Calculated properties

| formula | symmetry | case | method | remark | result |
|---|---|---|---|---|---|
| Pt5Rh2Mo2 | C2/m | - | r2SCAN+SOC | doubtful: it includes the strain energy of another functional's geometry | energy of formation -0.26 eV/atom |
| HgCu2SiSe2Te2 | Fmm2 | - | r²SCAN | - | lattice constant a 8.436 Å; lattice constant b 8.490 Å; lattice constant c 11.29 Å; density 6.314 g/cm³; mean distance to the nearest neighbour 2.460 Å; shortest distance between two atoms 2.317 Å |
| GaMnLa3S7 | P6_3 | neutral V_La defect, 24 atoms per supercell | HSEsol | not the ground state | calculated widest gap near the Fermi level 0.656 eV; calculated gap between filled and empty levels 0.656 eV; net spin moment of the cell 7 μB; largest spin moment on one atom 3.918 μB |
| AgKF5 | C2/m | - | PBEsol | - | lowest optical phonon at the zone centre (negative if imaginary) 79.91 cm⁻¹ |
| Bi2VTi4 | I4/mcm | - | PBEsol | - | density of states within about 0.4 eV of the Fermi level 0.934 states/eV per atom; shear modulus (Hill average) 46.04 GPa; Young's modulus (Hill average) 114.9 GPa; elastic constant C11 145.0 GPa; elastic constant C12 46.34 GPa; elastic constant C13 39.43 GPa |
| Ba2LaAu | P4mm | Cd substituting for Au, 1 in 8 | AM05 | - | density of states within about 0.4 eV of the Fermi level 1.207 states/eV per atom |
| Ge7Si | P-4m2 | neutral V_Ge defect (site 3 of 4), supercell of 32 atoms, under silicon-rich conditions | r²SCAN | doubtful | defect formation energy 2.77 eV |
| PdPt2Fe3 | P2/m | - | PBEsol+DMFT | - | largest lasting moment of a d shell in the paramagnet 2.649 μB; largest instantaneous moment of a d shell 2.850 μB |